rutile TiO<sub>2</sub> (space group P4<sub>2</sub>/mnm, #136), substitutional Al impurity at the Ti site, charge 0, spin 1/2, about C1 symmetry, nucleus: O with 2 Ti at 1.92 to 1.94 Å and 1 Al at 1.94 Å, 2.7 Å from the atom with the most spin | PBEsol on HSE06 geometries (remark: the sign means little, as η is near 1) | ¹⁷O quadrupolar coupling constant C<sub>Q</sub> 1.12 MHz
non-crystalline Al<sub>2</sub>O<sub>3</sub> with 7.2 surface OH groups per square nanometer, acetic acid adsorbed, A = 1.11 nm² per cell | r2SCAN+rVV10 (remark: includes a surface proton's move; one patch of a glass that a learned potential made; the slab has a lower form) | d<sub>min</sub>(O_molecule–Al_surface) 1.88 Å | d<sub>min</sub>(H_molecule–O_surface) 1.40 Å | largest O-H bond stretch on adsorption 12 % | q<sub>Bader</sub> of the adsorbed molecule -0.08 e
bare C54-phase TiSi<sub>2</sub>(001), C atom (bonded to 2 H, O and C) of intact adsorbed EtOH, surface coverage 0.64 nm⁻² | RPBE ΔSCF on r2SCAN+rVV10 geometries (remark: its lab check passed, but had no case like this; the thin slab distorts; the surface is metastable, as it has a lower form) | C 1s core-electron binding energy (CEBE) from E<sub>F</sub> on a scale anchored to one measured line 287.37 eV
Si(100)-(2×1) surface made up of H–Si–Si–NH<sub>2</sub> dimers with all NH<sub>2</sub> groups on one side of the row, band of the antisymmetric N-H stretch of weakly hydrogen-bonded NH2 bonded to Si (one mode per cell) at the reacting site after the step N-H* + SiMe3(NMe2) → N-SiMe3* + HNMe2, in-plane cell area of 1.2 nm² | r2SCAN+rVV10 (remark: the product may have lower forms) | ω<sub>harm</sub> 3576 1/cm | harmonic band position after H → D exchange 2634 1/cm
gaseous NbO2Br⁺, doublet, cation of: bromodioxoniobium | ωB97X-D3(BJ) | minimum Nb–O distance between central atom and ligand 1.657 Å | max. central atom-ligand distance d(Nb-O) 1.840 Å | interatomic distance d(Nb-Br) 2.359 Å | θ_Br-Nb-O 109 degrees | O–Nb–O valence angle 99 degrees
reaction Ru(tmm)(CO)3* → Ru(tmm)(CO)2* + CO* on Ru(0001) precovered with 7.5 NH per nm², 1.59 nm² cell, tmm: trimethylenemethane | r2SCAN+rVV10//rev-vdW-DF2 (remark: the same calculation in rev-vdW-DF2 missed its lab check on clean surfaces' barriers; the barrier may be too high, as the path starts above the reactants' lowest state; an earlier saddle may be higher) | E<sub>a</sub> from the adsorbed reactant 0.61 eV | apparent activation energy relative to the gas-phase reactant -2.71 eV
β-Si<sub>3</sub>N<sub>4</sub>(0001) with 6.0 OH/nm² and 6.0 NH/nm², reaction O-H* + MoO2Cl2 → O-MoO2Cl* + HCl at a full inhibitor layer of (dimethylamino)trimethylsilane (bound by SiMe3(NMe2) + H* → SiC3H9* + C2H7N; 2.0 per nm²), less one molecule per cell,, A = 1.50 nm² per cell | HSE06-D3(BJ)//r2SCAN+rVV10 (remark: not checked against measurements; the slab has a lower form) | apparent activation energy relative to the separated reactants -0.10 eV | activation barrier relative to the adsorbed state 0.77 eV | E(adsorbed products) − E(separated reactants) -0.48 eV | reaction energy to the fully separated products, referenced to the separated reactants -0.22 eV
dissociation of adsorbed (CH<sub>3</sub>)<sub>3</sub>CNH<sub>2</sub> into adsorbed (CH<sub>3</sub>)<sub>3</sub>CNH and H on Mo(111) | harmonic transition-state theory on rev-vdW-DF2 (remark: this method missed its lab check on barriers) | log₁₀ of the forward rate constant k<sub>f</sub> (s⁻¹) at 200 °C 6.6 | log₁₀ of the forward rate constant k<sub>f</sub> (s⁻¹) at 300 °C 7.6 | log₁₀ of the forward rate constant k<sub>f</sub> (s⁻¹) at 400 °C 8.3 | log10 of the reverse rate constant in s⁻¹ at 300 °C, per site at unit coverages 0.0 | log₁₀ of the surface reaction probability per collision from the gas phase at 300 °C 0.0
H<sub>3</sub>PO<sub>4</sub>-facilitated water attack on cluster-modeled SiO<sub>2</sub> (Si(OH)<sub>3</sub>-OSi(OH)<sub>3</sub>) with Si-O bond rupture in an aqueous medium, associative attack at 1 molar etchant, with 3 more water molecules included explicitly | ωB97M-V/C-PCM//B3LYP-D4 (remark: this method missed its lab check; a structure keeps a stray imaginary mode) | G(INT2, adduct) − G(separated reactants) at 25 °C 82.9 kJ/mol
amorphous multicomponent oxide with In, Ga and Zn cations in a mole ratio of 1:3:6, O atom (bonded to 1 In and 2 Zn; to 1 In and 3 Zn without the defect; 3.45 Å from the defect) at interstitial H (charge -1; as H on metal; nearest metals Zn at 1.7 Å, In at 1.8 Å, In at 2.7 Å, Zn at 3.3 Å and In at 3.4 Å) | HSE06 on r2SCAN geometries (remark: such values missed their lab check; a learned potential made the glass; usually not the lowest form at this charge) | nuclear quadrupole coupling constant C_Q of ¹⁷O 4.97 MHz
amorphous multicomponent oxide with In, Ga and Zn cations in a mole ratio of 3:1:2, Zn atom (neighbours O at 1.93, 1.98 and 2.01 Å; H at 1.68 Å; nearest metal In at 2.98 Å; 1.68 Å from the defect) at interstitial H (charge -1; as H on metal; nearest metals Zn at 1.7 Å, In at 1.9 Å, Ga at 2.4 Å, Zn at 3.2 Å and In at 3.3 Å) | r2SCAN (remark: not checked against measurements; a learned potential made the glass; usually not the lowest form at this charge; without the cell's charged background, about 0.2 eV higher per unit of positive charge; with the core hole its sign may differ) | Zn 1s binding energy shift in the initial-state approximation, relative to the Zn mean in the pristine film 0.21 eV | ΔE<sub>B</sub>(Zn 1s, initial state) with respect to the same site in the defect-free cell 0.15 eV
Al<sub>2</sub>Cu (space group I4/mcm, #140), Mg diffusion by exchange with a vacancy, Al sublattice, paired with V_Al, rich limits at the elemental references or the onset of spontaneous vacancy formation, other compounds not considered | r2SCAN (remark: this method missed its lab check; an upper bound; diffusion in real samples may be far faster) | Q with thermal equilibrium vacancies (Cu-rich limit) 1.61 eV | Q with thermal equilibrium vacancies (Al-rich limit) 1.85 eV